At the ωB97X level, BeHg3SeTe3 [Pmm2, orthorhombic] shows a theoretical minimum direct energy gap of 4.487 eV.